DFT results

| formula | case | method | remark | forward activation barrier from the adsorbed reactant [eV] |
|---|---|---|---|---|
| the reaction Mo(CH2CHCH2)Cp(CO)* → Mo(CH2CHCH2)(CO)* + (Cp)* on Mo(111) | - | r2SCAN+rVV10//rev-vdW-DF2 | the same calculation in rev-vdW-DF2 missed its lab check; DFT didn't follow the whole path | 0.51 |
| O transfer from adsorbed cyclo[CH(O)CH2CH2CHCHCH2CH2CH] to the Ru(0001) surface to form adsorbed cod | cod: 1,5-cyclooctadiene | r2SCAN+rVV10//rev-vdW-DF2 | the same calculation in rev-vdW-DF2 missed its lab check | 0.82 |